Computed values

We ran r²SCAN+U shifted to the HSE06 gap on Zn3CoAl8O16 (P-4m2) and found that its optical absorption edge at 1 μm⁻¹ (direct transitions only) is 5.27 eV, its calculated absorption onset relative to the band gap is 0.23 eV, its optical absorption edge at 10 μm⁻¹ (direct transitions only) is 6.26 eV, its direct-transition absorption coefficient α(589 nm) is 0.00 per μm and its theoretical maximum power conversion efficiency of a 0.5 μm thick solar cell from direct absorption is 0.0 %.

We ran DFT-r2SCAN on RuPdGaAl (Pmmm) and found that its density of electronic states at εF is 0.27 per eV per atom.

We ran r²SCAN+rVV10 on La4Au3Sb8 (P-4m2) and found that its lanthanum 5d density of states at the Fermi energy per eV per lanthanum atom is 0.21, its lanthanum 4f density of states at the Fermi energy per eV per lanthanum atom is 0.084, its gold 5d density of states at the Fermi energy per eV per gold atom is 0.076, its antimony 5s density of states at the Fermi energy per eV per antimony atom is 0.023 and its antimony 5p density of states at the Fermi energy per eV per antimony atom is 0.34.

When Ba6RhS2I3 (C2/m) is calculated with r²SCAN+rVV10, the net magnetic moment μ is 0.15 μB/atom.

When CaLaCuAu (F-43m) is calculated with DFT-r2SCAN, the plasma frequency ωp is 4.65 eV, the root mean square (RMS) electron velocity on the Fermi surface is 5.38 ×10⁵ m/s and the ρ0λ product is 12.8 ×10⁻¹⁶ Ω m².

When Zr6MoPd (I4/mmm) is calculated with DFT-r2SCAN, the reflectance at 450 nm is 57 %, the reflectance at 550 nm is 59 %, the reflectance at 633 nm is 61 % and the reflectance at 650 nm is 61 %.

When Fr2ZnF4 (I4/mmm) is calculated with r²SCAN shifted to the HSE06 gap, the optical absorption edge at 1 μm⁻¹ (direct transitions only) is 7.18 eV, the calculated absorption onset relative to the band gap is 0.79 eV, the optical absorption edge at 10 μm⁻¹ (direct transitions only) is 7.73 eV, the direct-transition absorption coefficient α(589 nm) is 0.00 per μm and the theoretical maximum power conversion efficiency of a 0.5 μm thick solar cell from direct absorption is 0.0 %.

When BaMg2OsH8 (P42/mmc) is calculated with DFT-r2SCAN, the me* in the ab plane is 0.52 m0 and the electron m* (∥ c) is 1.7 m0.

When ScZr2Al6 (P6/mmm) is calculated with DFT-r2SCAN, the optical absorption per unit volume of a small spherical particle in water between 400 and 700 nm is 11 μm²/μm³ and the optical absorption per unit volume of a small spherical particle in water between 700 and 1350 nm is 5.3 μm²/μm³.

We ran DFT-r2SCAN on Zn2InAl (R-3m) and found that its Al 3p electron count per atom (filled states) is 2.7 and its occupied Al 3p band centre relative to EF is -3.93 eV.

We ran DFT-r2SCAN on Cs2BeO2 (P21/c) and found that its electron density-of-states effective mass is 0.42 m0, its effective density of states in the conduction band at 300 K is 6.8e+18 per cm³, its CB1–CB2 separation is 0.92 eV, its mh* is 7.2 m0, its density of states effective mass of holes is 8.1 m0 and its effective density of states in the valence band at 300 K is 5.7e+20 per cm³.

When Ti4Ir2In5 (P2/m) is calculated with DFT-r2SCAN, the shortest Ti–Ir distance is 2.59 Å, the shortest Ir–In distance is 2.83 Å and the shortest In–In bond length is 2.97 Å.

When CsCuHfS3 (Cmcm) is calculated with DFT-r2SCAN, the shortest Cu–S distance is 2.28 Å, the shortest Hf–S distance is 2.58 Å and the shortest Cs–S distance is 3.48 Å.

When Sr2VMoO6 (Cmmm) is calculated with r²SCAN+U, the ΔEf is -2.79 eV/atom.

When Ta4MoS8 (P63/mmc) is calculated with DFT-r2SCAN, the magnitude of the Mo spin magnetic moment with spin-orbit coupling is 1.51 μB.

When RbPbYCl6 (P-31c) is calculated with r²SCAN+rVV10, the electron density-of-states effective mass is 2.8 m0, the effective density of states in the conduction band at 300 K is 1.2e+20 per cm³, the CB1–CB2 separation is 0.00 eV, the mh* is 14 m0, the density of states effective mass of holes is 19 m0 and the effective density of states in the valence band at 300 K is 2.1e+21 per cm³.